Calculated properties

According to the study of a defect (r2SCAN, against HSE06's band edges), a Cr-for-Ag substitution in Ag2HgGeSeS3 (Cm, no. 8) has a formation energy of the defect with the Fermi level at mid-gap, under growth conditions that favour it of 1.09 eV.
According to r2SCAN, against HSE06's band edges, B on Si's site in Y2Si4CN6 (P21/c) has a depth of the deepest CTL from the closest band edge of 1.73 eV and an EA − EV of the dopant of 1.73 eV.
At the PBEsol level, Al3TiN4 (Pm-3m, no. 221) shows a bulk elastic modulus of 267 GPa.
According to r2SCAN, a neutral O-site vacancy in α-zinc pyrovanadate (O-rich conditions) has an E_form of 4.0 eV.
According to HSE06, Hg2NiTeO6 (R-3, no. 148) has a magnetization M of 0.0 Bohr magnetons per atom.
At the r2SCAN+rVV10 level, Np3Te4 (I-43d) shows a magnetization M of 1.9 Bohr magnetons per atom.
At the r2SCAN level, ScHf5N4 (C2/m, no. 12) shows an elastic shear modulus of 118 GPa and a Young's modulus of 297 GPa.
According to r2SCAN+U, Ni5HfO4(BO3)2 (Pbam) has a formation enthalpy of -2.0 eV atom⁻¹.